Computed values

| crystal | symmetry | functional | result |
|---|---|---|---|
| BCuS2 | No. 161 | r2SCAN+rVV10 | net magnetic moment μ 0.00 μB/atom |
| Ba2Nb4O9Ti | No. 123 | r2SCAN | calculated bandgap energy 0.00 eV |
| ORb3 | No. 193 | optB86b-vdW | net magnetic moment μ 0.00 μB/atom |
| AgBiO2 | No. 15 | r2SCANh | formation energy -0.77 eV atom⁻¹ |